Computed values

| compound | symmetry | theory | result | experiment |
|---|---|---|---|---|
| rhombohedral As₆GeO₂₅Si₄ | R3̄, #148 | r²SCAN | volumetric mass density 3.55 g cm⁻³; formation energy ΔE_cp relative to the most competing phases 24 meV atom⁻¹; cohesive energy 4.92 eV per atom | - |
| calcite-type BInO₃ | - | vdW-DF-cx | volumetric mass density 5.47 g cm⁻³; formation energy ΔE_cp relative to the most competing phases -76 meV atom⁻¹ | - |
| rhombohedral CaF₃Tl | R3c, #161 | r²SCAN | volumetric mass density 5.73 g cm⁻³; formation energy ΔE_cp relative to the most competing phases 35 meV atom⁻¹; cohesive energy 4.63 eV per atom | - |
| 1T-TiS2 | P-3m1 | vdW-DF-cx | volumetric mass density 3.38 g cm⁻³; DOS(E_F) 0.17 per eV per atom | density = 3.27 g/cm³ (C6) |
| tetragonal CaScSn | I4/mmm, #139 | GGA-PBE | volumetric mass density 3.96 g cm⁻³; cohesive energy 3.67 eV per atom; DOS(E_F) 0.54 per eV per atom | - |
| rhombohedral C₂Nb₃O₂ | R3̄m, #166 | r²SCAN | volumetric mass density 6.78 g cm⁻³; formation energy ΔE_cp relative to the most competing phases 113 meV atom⁻¹; cohesive energy 7.19 eV per atom; DOS(E_F) 0.47 per eV per atom | - |
| trigonal Co₄Zn | P3m1, #156 | r²SCAN | volumetric mass density 8.92 g cm⁻³; cohesive energy 4.04 eV per atom; DOS(E_F) 0.50 per eV per atom | - |
| tetragonal CuH₅Na₂Sr | I4/mcm, #140 | r²SCAN | volumetric mass density 3.05 g cm⁻³; formation energy ΔE_cp relative to the most competing phases -24 meV atom⁻¹; cohesive energy 2.56 eV per atom | - |